DFT results

[DD-PBE0 on HSE06 geometries] low quartz (silicon(IV) oxide), B–F defect pair (B_Si–F_i), charge -1, spin 1/2, about C1 symmetry, nucleus: O with 2 Si at 1.66 to 1.84 Å, part of the defect and with the most spin (remark: the sign means little, as η is near 1): oxygen-17 quadrupole coupling constant (QCC) = -8.23 MHz
[PBEsol on HSE06 geometries] anatase (titanium(IV) oxide), Y dopant on a Ti site (YTi), charge +1, spin 1, about D2d symmetry, nucleus: O with 3 Ti at 1.92 to 1.99 Å, 2.68 Å from the atom with the most spin, mean of 8 alike (remark: a lower, rearranged state exists; the sign means little, as η is near 1): oxygen-17 quadrupole coupling constant (QCC) = 1.11 MHz
[DD-PBE0 on HSE06 geometries] HfZrO4 (Pc), Al on Hf's site, polar orthorhombic phase, Hf and Zr in alternate (001) planes, charge +1, spin 1, about C1 symmetry, nucleus: O with 1 Al at 1.88 Å and 2 Zr at 2.06 to 2.22 Å, 2.61 Å from the atom with the most spin (remark: a lower, rearranged state exists; the sign means little, as η is near 1): oxygen-17 quadrupole coupling constant (QCC) = -2.23 MHz
[r²SCAN on HSE06 geometries] monoclinic hafnium(IV) oxide (P2_1/c), Al–N defect pair (AlHf–NO), charge -1, spin 1/2, on the O site with 3 Hf at a mean 2.08 Å, about C1 symmetry, nucleus: O with 1 Al at 1.85 Å and 2 Hf at 2.02 to 2.12 Å, 2.73 Å from the atom with the most spin (remark: this charge is never the stable one): oxygen-17 quadrupole coupling constant (QCC) = -0.82 MHz, Voronoi atomic spin population ρ = 0.019 electrons
[hybrid DFT (HSE06)] bixbyite In2O3 (Ia-3), Mg on In's site next to a vacancy of In, charge -1, spin 1/2, on the In site with 6 O at a mean 2.18 Å and the In site with 6 O at a mean 2.19 Å, about C1 symmetry, nucleus: O with 1 O at 1.31 Å and 1 In at 2.47 Å, with the most spin (remark: the sign means little, as η is near 1): oxygen-17 quadrupole coupling constant (QCC) = 14.9 MHz, EFG asymmetry (Vxx − Vyy)/Vzz = 0.92
[r²SCAN on HSE06 geometries] beta-Ga2O3 (C2/m), As on O's site, charge +2, spin 1/2, on the O site with 3 Ga at a mean 1.91 Å, about C1 symmetry, nucleus: O with 3 Ga at 1.86 to 1.96 Å, 2.66 Å from the atom with the most spin (remark: this charge is never the stable one): oxygen-17 quadrupole coupling constant (QCC) = 4.28 MHz, Voronoi atomic spin population ρ = 0.082 electrons
[r²SCAN on HSE06 geometries] elemental silicon, C–O defect pair (C_i–O_i), charge +1, spin 1/2, about Cs symmetry, nucleus: O with 3 Si at 1.77 to 1.84 Å, part of the defect, 2.53 Å from the atom with the most spin (remark: sensitive to the k-mesh): oxygen-17 quadrupole coupling constant (QCC) = 5.90 MHz, Voronoi atomic spin population ρ = -0.001 electrons
[r²SCAN on HSE06 geometries] zircon-type hafnium(IV) silicate, N–H defect pair (N_O–H_i), charge +1, spin 1/2, about C1 symmetry, nucleus: O with 1 Si at 1.64 Å and 2 Hf at 2.12 to 2.31 Å, 2.77 Å from the atom with the most spin (remark: this charge is never the stable one; the sign means little, as η is near 1): oxygen-17 quadrupole coupling constant (QCC) = -2.77 MHz
[r²SCAN on HSE06 geometries] alpha-Al2O3 (R-3c), C on O's site next to a vacancy of O, charge +1, spin 1/2, about C1 symmetry, nucleus: O with 4 Al at 1.81 to 2.06 Å, 2.55 Å from the atom with the most spin: oxygen-17 quadrupole coupling constant (QCC) = 2.30 MHz, Voronoi atomic spin population ρ = 0.024 electrons
[r²SCAN on HSE06 geometries] bixbyite yttrium sesquioxide, native O interstitial (O_i), charge +1, spin 1/2, about C1 symmetry, nucleus: O with 1 O at 1.32 Å and 3 Y at 2.29 to 2.97 Å, part of the defect and with the most spin: oxygen-17 quadrupole coupling constant (QCC) = 14.4 MHz, Voronoi atomic spin population ρ = 0.478 electrons
[DD-PBE0 on HSE06 geometries] InGaZnO4 (P2/m), vacancy of In, Ga and Zn ordered in rows, charge 0, spin 1/2, on the In site with 6 O at a mean 2.19 Å, about C1 symmetry, nucleus: O with 1 O at 1.31 Å, 1 Zn at 2.22 Å and 1 In at 2.39 Å, 1.31 Å from the atom with the most spin (remark: the state is in doubt; the sign means little, as η is near 1): oxygen-17 quadrupole coupling constant (QCC) = -14.1 MHz
[r²SCAN on HSE06 geometries] Si2N2O (Cmc21), Al on Si's site, charge +1, spin 1, about C1 symmetry, nucleus: O with 2 Si at 1.61 to 1.64 Å, 2.71 Å from the atom with the most spin: oxygen-17 quadrupole coupling constant (QCC) = -5.04 MHz, Voronoi atomic spin population ρ = 0.035 electrons
[r²SCAN on HSE06 geometries] zinc monoxide, Cu–vacancy defect pair (CuZn–VZn), charge 0, spin 3/2, about C1 symmetry, nucleus: O with 3 Zn at 2.00 to 2.01 Å, 3.89 Å from the atom with the most spin (remark: another electronic state than HSE06's; sensitive to the k-mesh): oxygen-17 quadrupole coupling constant (QCC) = -6.62 MHz, Voronoi atomic spin population ρ = 0.560 electrons
[r²SCAN on HSE06 geometries] monoclinic ZrO2 (P21/c), Fe on Zr's site, charge 0, spin 2, about C1 symmetry, nucleus: O with 3 Zr at 2.10 to 2.20 Å and 1 Fe at 2.31 Å, 2.31 Å from the atom with the most spin (remark: the ground state is unsure): oxygen-17 quadrupole coupling constant (QCC) = -1.37 MHz, Voronoi atomic spin population ρ = 0.059 electrons
[r²SCAN on HSE06 geometries] tetragonal rutile tin(IV) oxide, N dopant on an O site (NO), charge 0, spin 1/2, about C2v symmetry, nucleus: O with 3 Sn at 2.06 to 2.07 Å, 2.93 Å from the atom with the most spin, mean of 4 alike, the higher in isotropic coupling's size of 2 such: oxygen-17 quadrupole coupling constant (QCC) = 6.21 MHz, Voronoi atomic spin population ρ = 0.014 electrons
[DD-PBE0 on HSE06 geometries] gallium mononitride, O in an interstitial position (O_i), charge -1, spin 1/2, about Cs symmetry, nucleus: O with 3 Ga at 1.80 to 2.11 Å, part of the defect, 2.1 Å from the atom with the most spin (remark: this charge is never the stable one; the sign means little, as η is near 1): oxygen-17 quadrupole coupling constant (QCC) = 2.66 MHz
[hybrid DFT (HSE06)] hexagonal La2O3 (P-3m1), F on O's site, charge 0, spin 1/2, on the O site with 6 La at a mean 2.73 Å, about C3v symmetry, nucleus: O with 4 La at 2.33 to 2.46 Å, 2.46 Å from the atom with the most spin, mean of 3 alike (remark: this charge is never the stable one; the defect's images may have set the spin's place; the sign means little, as η is near 1): oxygen-17 quadrupole coupling constant (QCC) = 1.05 MHz, EFG asymmetry (Vxx − Vyy)/Vzz = 0.93